According to r2SCAN+rVV10, Lu2InBiO6 (space group R3, no. 146) has a heat of formation of -2.7 eV atom⁻¹. At the MACE-MPA-0 (machine-learned potential) level, YHf2TaO8 (space group I-4m2, no. 119) shows a heat of formation of -3.2 eV atom⁻¹. At the r2SCAN-L level, Ti3ZnB4 (space group Pmmm, no. 47) (remark: doubtful: it includes the strain energy of another functional's geometry) shows a heat of formation of -0.8 eV atom⁻¹. At the SCAN level, Ti4In3 (space group P6/mmm, no. 191) shows a heat of formation of -0.1 eV atom⁻¹. At the optB86b-vdW level, TiW2C2 (space group Immm, no. 71) shows a heat of formation of -0.4 eV atom⁻¹. According to r²SCAN, Nb4SiGe3Se4 (space group I-42m) (remark: doubtful: it includes the strain energy of another functional's geometry) has a heat of formation of -0.6 eV atom⁻¹. According to HSE, Mg3Pt2Ag (space group P4/mmm, no. 123) has a heat of formation of -0.7 eV atom⁻¹. According to WC, BeCdSSe (space group Pmm2, no. 25) (remark: doubtful: it includes the strain energy of another functional's geometry) has a heat of formation of -0.7 eV atom⁻¹. According to r²SCAN, Sc2HfAlN (space group P4/mmm, no. 123) has a heat of formation of -1.1 eV atom⁻¹. At the vdW-DF2 level, TlMgYCl6 (space group P312) shows a heat of formation of -2.2 eV atom⁻¹. According to LDA, MgZn2Hg3S5Se (space group Cm) (remark: doubtful: it includes the strain energy of another functional's geometry) has a heat of formation of -0.6 eV atom⁻¹. At the GGA-PBEsol level, TiAl3N4 (space group Pm-3m, no. 221) shows a heat of formation of -1.4 eV atom⁻¹.